We ran BEEF-vdW + harmonic transition-state theory on rescaled rev-vdW-DF2 geometries and vibrations on O diffusion into the Sc-terminated ScSi(010) surface (axes c < a < b, 1.7 O atoms/nm², from its most stable site up to 2.15 Å deep to that 2.15 to 4.3 Å deep) (remark: not checked against measurements; run without spin, though it may be magnetic) and found that its log₁₀(k/s⁻¹) at 200 °C is 9.7, its log₁₀(k/s⁻¹) at 300 °C is 10.3 and its log₁₀(k/s⁻¹) at 400 °C is 10.7.
We ran RPBE//r2SCAN+rVV10 on the etch step *HfF4 + HF(g) → *HfF4-F + H (on 1 O) (HF splitting its H-F bond) on fluorine-terminated m-HfO2(-111) with a F surface density of 18.3 nm⁻² (initial bond lengths at one Hf site: Hf–O 1.96, 1.98, 2.22 Å, Hf–F 2.01, 2.05, 2.14, 2.34 Å, cell area 1.31 nm²) (remark: not checked against measurements; the surface is metastable, as it has a lower form) and found that its adsorption energy before reaction (negative if bound) is -0.08 eV and its energy of reaction, separated reactants to product is 1.43 eV.
We ran r2SCAN molecular dynamics on one impact of a neutral 50 eV Ar atom on bare Mo(110) surface (normal incidence, impact parameter 0.87 Å to a topmost Mo and 0.84 Å to a second Mo 2.1 Å below the top, T = 0 K, at maximum force on the projectile) (remark: one trajectory, not a mean) and found that its net force on the projectile is 83.0 eV/Å, its projectile–Mo nearest-neighbor distance is 1.45 Å, its depth of the projectile relative to the highest host atom (positive below, negative above) is -0.92 Å and its instantaneous projectile kinetic energy is 18.44 eV.
When Cd on Ga's site next to Fe on Ga's site in wurtzite GaN (space group P63mc) (in its lowest form at each charge) is calculated with HSE06 (remark: not checked against measurements), the formation energy change ΔE_form of the defect in charge state 0 for a -1.5% hydrostatic change in cell volume is 155 meV, the formation energy change ΔE_form of the defect in charge state 0 for a +1.5% hydrostatic change in cell volume is -152 meV, the formation energy at -2% (001) biaxial strain relative to the unstrained crystal, q = 0 is 232 meV, the formation energy at +2% (001) biaxial strain relative to the unstrained crystal, q = 0 is -280 meV, the E_form(ε = -1%) − E_form(ε = 0), uniaxial σ ∥ [100], q = 0, lowest-energy orientation is 2 meV and the E_form(ε = +1%) − E_form(ε = 0), uniaxial σ ∥ [100], q = 0, lowest-energy orientation is -68 meV.
When the reaction Al(iPr-amd)Cl2* → AlCl2* + iPr-amd* on Al/Cu-terminated η2-CuAl(001) (axes b < c < a) (iPr-amd: N,N'-diisopropylacetamidinate) is calculated with harmonic transition-state theory on r2SCAN+rVV10//rev-vdW-DF2 (remark: the same calculation in rev-vdW-DF2 missed its lab check on barriers), the log10 of the forward rate constant in s⁻¹ at 200 °C is 9.3, the log10 of the forward rate constant in s⁻¹ at 300 °C is 9.8, the log10 of the forward rate constant in s⁻¹ at 400 °C is 10.2, the log10 k_b (s⁻¹ per site, unit coverages) at 300 °C is 9.4 and the log10 of the reaction probability per incident gas molecule at 300 °C is 0.0.
We ran r2SCAN-D4//ωB97X-D3(BJ) on the gas-phase dissociative electron attachment e⁻ + Sb(SMe)3 → Sb(SMe)2⁻ + SMe (remark: not checked against measurements) and found that its 0 K thermochemical limit for the reaction is 0.64 eV.
We ran RPBE on r2SCAN geometries on one impact of a neutral 5 eV H atom on amorphous Al2O3 bearing F, in a rearranged configuration (incidence normal to the surface, impact site 0.1 Å from the uppermost Al atom, passing 0.84 Å from F sitting 1.3 Å above the top and 0.10 Å from Al sitting at the top, target at 0 K, taken at the strongest force on the projectile) (remark: not checked against measurements; one trajectory, not a mean; a learned potential made the glass) and found that its potential energy change ΔE_pot from the resting slab and far-off projectile is 2.56 eV.
When Sc+V co-substituted ZrO2 with the tetragonal P42/nmc structure (cation-site fractions: 6.25% Sc, 6.25% V) (zero stress, one Zr28Sc2V2O64 special quasirandom structure (SQS)) is calculated with LDA (remark: the same calculation in r2SCAN+rVV10 missed its lab check), the energy difference from the polar Pca2_1 phase, E − E(Pca2_1) is -26.2 meV per formula unit.
We ran rev-vdW-DF2 on a 3-atom Pd cluster on monolayer 1T-SnS2 (lowest form found, unreacted with the surface) (remark: the same calculation in r2SCAN+rVV10 missed its lab check; rests on an intact structure that is metastable against reacting with the surface) and found that its E_b/n relative to isolated adatoms (positive = attractive) is -0.31 eV, its detachment energy of one atom to an isolated adatom is -0.36 eV, its energy per metal atom referenced to the bulk phase of the metal is 0.92 eV and its mean adsorption energy per atom relative to free atoms (positive = exothermic) is 3.10 eV.
We ran r2SCAN+rVV10 on r2SCAN geometries on cleavage through a sheet of Mn on Cu sites in the (111) plane of Cu (copper) (space group Fm-3m, No. 225) (Mn coverage 6.03 atoms nm⁻² or 1 per 3 primitive 1×1 cells, no net cell charge, cleavage through a 2.06 Å interlayer gap) (remark: not checked against measurements) and found that its W_sep(with Mn) − W_sep(pure) per Mn atom for rigid cleavage is -0.04 eV, its maximum traction under rigid separation (estimated at the r2SCAN peak-traction opening) is 23.8 GPa and its relative shift of the maximum traction from the pure-crystal value, estimated at the opening of maximum traction in r2SCAN is -1.0 %.
When a free-standing (001) slab of polar orthorhombic (Pca21) ZrO2 with 6 cation layers (polar axis c, 1×2 cell, with 2 × (OH⁻ added on the positive face and H⁺ added on the negative face), doped with 1 N for O and 1 F for O per 53 Å² cell, dopants in the outermost cation layer at the polarization's positive face) is calculated with r2SCAN on r2SCAN+rVV10 geometries (remark: not checked against measurements; includes a lasting rearrangement of the host; sensitive to the arrangement of H), the doping-induced shift of the vacuum level at the positive polar face relative to that at the negative polar face is -0.50 eV.
When Hg(Al) in 2H-aluminum nitride (charge +1, spin 1, about Cs symmetry, nucleus: Al with 4 N at 1.88 to 1.90 Å, 1.9 Å from the atom with the most spin) is calculated with DD-PBE0 on HSE06 geometries (remark: the isotropic part lacks core polarization), the ²⁷Al Fermi contact coupling A_iso is -9.36 MHz and the b(²⁷Al) = (A_∥ − A_iso)/2 is 0.42 MHz.
We ran r2SCAN+rVV10//rev-vdW-DF2 on the H-elimination step cyclo[CCHCH(O)CHCH]* → cyclo[CCCHCH(O)CH]* + H* on an Ir(100) slab (remark: the same calculation in rev-vdW-DF2 missed its lab check) and found that its forward barrier E_a,fwd, referenced to the adsorbed reactant is 0.48 eV.
When a Hf atom (bonded to 4 Cl, and to O of the surface) of intact adsorbed HfCl4 on (100) surface of Si0.5Ge0.5 with each dimer capped by OH at silicon and H at germanium, the groups alternating sides along the row (adsorbed at an areal density of 0.82/nm²) is calculated with HSE06 ΔSCF on r2SCAN+rVV10 geometries (remark: not checked against measurements; one random arrangement of the alloy; less sure, as electrons probably drifted into a level that the hole pulls down; less sure for a transition metal in a compound), the hafnium 4f7/2 core-electron binding energy shift (ΔCEBE) from Hf bonded to 4 Cl in gaseous HfCl4 is -1.99 eV.
We ran LAK on r2SCAN geometries on an O atom (bonded to 1 Ga and 3 Zn; 3.63 Å from the defect) at interstitial H (charge -1; as H on metal; nearest metals Zn at 1.6 Å, Zn at 1.7 Å, Zn at 2.9 Å, Zn at 3.1 Å and Zn at 3.2 Å) in amorphous multicomponent oxide with In, Ga and Zn cations in a mole ratio of 1:3:6 (remark: such values missed their lab check; a learned potential made the glass; usually not the lowest form at this charge; includes a lasting rearrangement of the glass; the sign means little, as η is near 1) and found that its NQCC C_Q for ¹⁷O is -3.58 MHz.
When the scission by aqueous OH⁻ of the Sn–N bond in a SnF3-NHSn(OH)3 cluster modeling the oxidized surface of tin nitride (hydrolytic pathway, 1 M etchant, 3 added explicit waters) is calculated with ωB97M-V/C-PCM//B3LYP-D4 (remark: this method missed its lab check; the change with temperature is unreliable; rough, as its top isn't a saddle; the metal has fewer neighbors than in many solids, so may react far more easily than its film; the metal may hold too few waters; ωB97M-V's barriers on metals are below measured ones; forms with a further bridge, which can be much lower, were left out), the log10(k_Eyring/s⁻¹) per bond at 80 °C with 1 mol/L etchant is -0.7.
We ran binary-encounter-Bethe (BEB) theory on G0W0 levels//ωB97X-D3(BJ) on gaseous iPr-fmd (name: the neutral radical of the N,N'-diisopropylformamidinato ligand) (remark: not checked against measurements) and found that its total EI cross section (70 eV) is 23.8 Å², its total EI cross section (100 eV) is 23.2 Å², its total EI cross section (200 eV) is 18.5 Å², its total EI cross section (500 eV) is 10.8 Å² and its total EI cross section (1000 eV) is 6.55 Å².
When gaseous Nb(CH3CH(CH3)O)(N(CH3)2)4 is calculated with ωB97X-D3(BJ), the permanent electric dipole moment (μ) is 1.03 D.
When P on Si's site next to a vacancy of Si in 4H-SiC (space group P63mc) (on the hexagonal site of Si and the quasi-cubic site of Si, net spin 2 μB at charge +1 and 3 μB at charge 0, in a metastable form at charge +1) is calculated with r2SCAN (remark: the same atoms are lower as another defect; may be a broken-symmetry spin state; the spin is unsure; such barriers missed their lab check, and real ones can be far lower), the classical hole-capture energy barrier from the crossing of the configuration-coordinate curves, initial charge 0 is 0.03 eV and the activation barrier for capture of a hole at charge 0, Marcus model is 0.03 eV.
We ran r2SCAN+rVV10 on the etch step (*O)SiCl3 + Cl2(g) → *OCl + SiCl4(g) (Cl2 breaking the last Si-O back bond; once the site has reacted with 2 HCl) on α-cristobalite SiO2(101) with 4.9 single silanols per nm² (1.63 nm² cell) and found that its ΔZPE‡ (relative to the adsorbed state) is -0.01 eV, its vibrational zero-point correction to the saddle-point energy relative to the infinitely separated reactants is 0.00 eV, its ΔZPE_ads (before reaction) is 0.01 eV and its vibrational zero-point energy of the separated products relative to that of the separated reactants is -0.01 eV.
We ran HSE06 on r2SCAN geometries on an O atom (bonded to 4 In; 2.77 Å from the defect) (the higher in coupling of 2 such) at an O vacancy holding two H (charge +2; as one H on metal and a hydroxyl; the missing O was bonded to 3 In and 1 Ga; nearest metals In at 2.1 Å, Ga at 2.2 Å, In at 2.2 Å, In at 2.5 Å and In at 3.4 Å) in non-crystalline In-Ga oxide of metal composition In:Ga = 3:1 (remark: such values missed their lab check; a learned potential made the glass) and found that its NQCC C_Q for ¹⁷O is 2.62 MHz.
When a W atom (in C4O4W; bonded to 4 C, and to 2 Ta of the surface) of the adsorbed product of the step W(CO)5* → W(CO)4* + CO* (earlier: W(CO)6 dissociates at its bond to CO) on pristine Ta(110) (adsorbed at an areal density of 0.81/nm²) is calculated with RPBE ΔSCF on r2SCAN+rVV10 geometries (remark: its lab check passed, but had no case like this; its calibration, in a metal, may not carry over; the product may have lower forms; less sure for a transition metal in a compound), the W 4f7/2 binding energy (referenced to the Fermi level, calibrated to one measured line) is 31.23 eV.
We ran r2SCAN+rVV10 on the reaction O-H* + O-ZrCl3* → (O)2ZrCl2* + HCl (later ligand exchange; following O-H* + ZrCl4 → O-ZrCl3* + HCl; the grafted Zr is bonded to one O and two OH of the surface) on hydroxylated hexagonal La2O3(0001), with 10.0 OH per nm² (1.20 nm² cell) (remark: not checked against measurements; may be largely strain; other bonds change too) and found that its energy change of reaction, final state = separated products is 2.41 eV, its reaction energy, final state = products on the surface before desorption is 1.50 eV and its product desorption energy is 0.91 eV.
When a recoiling N atom in BN (space group F-43m) (bonded to 4 B, 184-atom cell at 0 K, kicked along [-0.2 -1 -0.57], 29° from pointing at a bonded neighbour, on a line that passes 0.8 Å from the B atom 1.4 Å ahead, one trajectory after a recoil of 35.7 eV) is calculated with r2SCAN molecular dynamics, the final number of boron vacancies (V_B) is 0.00, the final number of nitrogen vacancies (V_N) is 1, the number of surviving interstitials, off-site atoms and antisites is 2, the number of atoms relocated to another lattice site of their own species is 0.00 and the final PKA displacement is 2.2 Å.